Within r²SCAN+rVV10, the band of the O-H stretch of hydrogen-bonded OH bonded to two Al and Ru (one mode per cell) at the reacting site after the step Ru(dmbd)(CO)3 → Ru(dmbd)(CO)2* + CO (dmbd = 2,3-dimethylbutadiene) on hydroxylated α-Al2O3(0001) surface with 15.3 bridging OH groups per nm² (1.4 nm² per periodic cell) (remark: such values missed their lab check in r2SCAN+rVV10; the product may have lower forms) is found to have an ω_harm of 3452 1/cm and a harmonic band position after H → D exchange of 2513 1/cm.